Rh(Me-amd)(CO)2 adsorbed on Rh(111) precovered with 10.2 Si per nm², 1.57 nm² cell, Me-amd: N,N'-dimethylacetamidinate by r²SCAN+rVV10//rev-vdW-DF2 (remark: the same calculation in rev-vdW-DF2 missed its lab check on clean surfaces; the surface itself rearranges; a ligand is bound by another atom than usual; the slab's lower magnetic state isn't used; it binds differently on the clean surface) → ΔE_ads relative to the clean surface (positive = weaker adsorption) 0.05 eV
SiH₃N(CH₃)₂ on Si-terminated tetragonal MoSi₂(112) with 2.4 (CH₃)₃CN nm⁻² preadsorbed, surface cell area 1.65 nm² by r²SCAN+rVV10//rev-vdW-DF2 (remark: the same calculation in rev-vdW-DF2 missed its lab check on clean surfaces; the clean surface's cell may differ in width; it binds differently on the clean surface) → ΔE_ads relative to the clean surface (positive = weaker adsorption) 0.99 eV
SiHCl2 adsorbed on Si-terminated MnP-type RhSi(011) (axes b < a < c) precovered with 4.4 CH2CHCH2 per nm², surface cell area 1.58 nm² by RPBE//rev-vdW-DF2 (remark: the same calculation in rev-vdW-DF2 missed its lab check on clean surfaces; the layer rearranges into a higher form than its reference, and a lower one may exist; an adsorbed state may be short-lived) → ΔE_ads relative to the clean surface (positive = weaker adsorption) 1.69 eV
MoOCl3 adsorbed on Mo(110) precovered with 14.3 Zn per nm², 1.12 nm² cell by rev-vdW-DF2 (remark: this method missed its lab check on clean surfaces; an adsorbed state may be short-lived; it may split as it lands) → ΔE_ads relative to the clean surface (positive = weaker adsorption) 3.57 eV
CH3CH(CH3)OH adsorbed on Ru(0001) precovered with 2.9 tmm per nm², 1.02 nm² cell, tmm: trimethylenemethane by rev-vdW-DF2 (remark: this method missed its lab check on clean surfaces; it binds differently on the clean surface) → ΔE_ads relative to the clean surface (positive = weaker adsorption) 0.57 eV
SiHCl3 adsorbed on Si-terminated Mo3Si(110) precovered with 3.7 N(CH3)2 per nm², 1.35 nm² cell by optB88-vdW//rev-vdW-DF2 (remark: the same calculation in rev-vdW-DF2 missed its lab check on clean surfaces; the search may have missed a lower arrangement of the layer; it binds differently on the clean surface) → ΔE_ads relative to the clean surface (positive = weaker adsorption) 0.08 eV